a Si vacancy with added H near the interface of SiO2 on Si(001) (model 3) (z = 3.4 Å into Si, with z = 0 at interface 1) was studied in HSE06 (remark: one site in one model; includes a wider rearrangement of the stack; not checked against measurements), where its E$_{bind}$ w.r.t. interstitial H lying 8.3 Å into the Si (ε$_F$ = E$_{CBM}$ of Si, positive if exothermic) equals 2.05 eV.